DFT results

Calculations on CaMnGa [P4/nmm] with DFT (r2SCAN) yield a mean atomic volume of 23 Å^3/atom.
Calculations on Na₇Fe₂S₆ [C2/m] with DFT (r2SCAN) yield a mean atomic volume of 22 Å^3/atom.
With DFT (r2SCAN), we obtain for Sc₂VWC₄ [P-6m2] a formation energy of -0.6 eV atom⁻¹.
Calculations on Ba₂CuPdO₄ [P-1] with DFT (r2SCAN) yield a mean atomic volume of 17 Å^3/atom.
Calculations on Lu₂I₃Cl₃ [R32] with Slack's formula on r2SCAN+rVV10's elastic constants yield a lattice thermal conductivity at room temperature from the Slack model of 0.1 W m-1 K-1.
Calculations on lead hafnate [P4mm] with r2SCAN+rVV10 yield a formation energy of -2.8 eV atom⁻¹.
With DFT (PBE), we obtain for NaLaTe2 [Fd-3m] a crystallographic density D_x of 4.91 g/cc, a signed distance to the hull of all other phases (positive above) of -49 meV/atom and a cohesive energy (E_coh) of 3.94 eV atom⁻¹.
With DFT (PBE), we obtain for EuPtAu [Pnma] a net spin moment of 2.2 Bohr magnetons per atom.
With DFT (r2SCAN), we obtain for EuNiAl₄ [Cmcm] a G of 65.3 GPa and a Young's modulus of 155 GPa.
Calculations on ReCo₂Be₂₀ [Fd-3m] with DFT (r2SCAN) yield a bulk elastic modulus of 156 GPa.
With r2SCAN linear response, we obtain for FeF4 [I4/mmm] a spin-wave bandwidth (linear response) of 23 meV, a linear-response Curie–Weiss temperature Θ_CW of -141 K and a magnon velocity from linear response of 6.0 km s⁻¹.
With r2SCAN+U+rVV10, we obtain for monoclinic cobalt metavanadate a formation energy of -2.1 eV atom⁻¹.
With DFT (r2SCAN), we obtain for TiNi₆Al [P4/mmm] a crystallographic density D_x of 7.95 g/cc, a signed distance to the hull of all other phases (positive above) of -3 meV/atom, a cohesive energy (E_coh) of 4.98 eV atom⁻¹ and a D(E_F) of 0.57 per eV per atom.
With PBEsol+DMFT at 600 K with a fixed double counting, paramagnetic, we obtain for TiNi₈ [I4/mmm] (double counting: fixed, kelvin: 600) a paramagnetic DMFT band gap of 0.0 eV, a DMFT mass renormalization of 1.7, a Sommerfeld coefficient γ per formula unit from DMFT of 60.8 mJ/(mol K²), a maximum single-axis long-lived local moment of the paramagnetic phase from DMFT of 0.2 μB and a largest DMFT instantaneous local moment m_inst along the spin quantisation axis of 1.61 μB.
With DFT (r2SCAN), we obtain for KCr3S3 [P63/m] a mean atomic volume of 21 Å^3/atom.
Calculations on strontium metasilicate [Pm-3m] with DFT (r2SCAN) yield a G of 164 GPa and a Young's modulus of 397 GPa.
Calculations on LaPdAuSnGe [P4/nmm] with DFT (r2SCAN) yield a mean atomic volume of 22 Å^3/atom.
Calculations on Cu₄FeGe₂S₇ [C2] with DFT (r2SCAN) yield a theoretical energy band gap of 0.8 eV.
With DFT (r2SCAN), we obtain for ScFe₂Ge₂ [I4/mmm] a crystallographic density D_x of 6.46 g/cc, a signed distance to the hull of all other phases (positive above) of 20 meV/atom, a cohesive energy (E_coh) of 4.61 eV atom⁻¹ and a D(E_F) of 0.37 per eV per atom.
With DFT (r2SCAN), we obtain for thallium aluminum sulfate [P-3m1] a crystallographic density D_x of 4.06 g/cc, a signed distance to the hull of all other phases (positive above) of 36 meV/atom and a cohesive energy (E_coh) of 4.68 eV atom⁻¹.
With DFT (r2SCAN), we obtain for KY₅Ag₄O₁₀ [R-3m] a formation energy of -2.6 eV atom⁻¹.
Calculations on Ce2TcSi3 [P6/mmm] with DFT (PBE) yield a crystallographic density D_x of 6.43 g/cc, a signed distance to the hull of all other phases (positive above) of 53 meV/atom, a cohesive energy (E_coh) of 5.53 eV atom⁻¹ and a D(E_F) of 1.17 per eV per atom.
Calculations on CsReON₂ [Pbcm] with DFT (r2SCAN) yield a mean atomic volume of 21 Å^3/atom.
Calculations on Cs2PdBr5 [P4/mmm] with r2SCAN+rVV10 yield a mean atomic volume of 36 Å^3/atom.
Calculations on NaZnBeF₅ [C2/c] with DFT (r2SCAN) yield a formation energy of -3.1 eV atom⁻¹.
With DFT (PBE), we obtain for ScFe₃Co₂ [P6/mmm] a mean atomic volume of 13 Å^3/atom.
Calculations on FeNb₂S₄ [Cc] with a test of r2SCAN+rVV10's magnetic order (no splitting calculated) yield an average altermagnetic splitting ⟨ΔE⟩ from HSE06 of 0.000 eV.
With DFT (PBE), we obtain for GdCu₂ [Imma] a bulk elastic modulus of 74 GPa.
When Gd2WO6 (C2/c) is measured, the formation enthalpy is -2824 kJ/mol. With DFT (r2SCAN), we obtain for Gd₂WO₆ [P2/c] a formation energy of -3.2 eV atom⁻¹.
Calculations on HgMnV2O6 [I4/mmm] with r2SCAN+U yield a mean atomic volume of 26 Å^3/atom.
Calculations on sodium dihydrogen phosphide [P2₁/m] with DFT (r2SCAN) yield a formation energy of -0.3 eV atom⁻¹.
With DFT (r2SCAN), we obtain for K2FeF6 [C2/m] a crystallographic density D_x of 3.27 g/cc, a signed distance to the hull of all other phases (positive above) of -28 meV/atom and a cohesive energy (E_coh) of 4.01 eV atom⁻¹.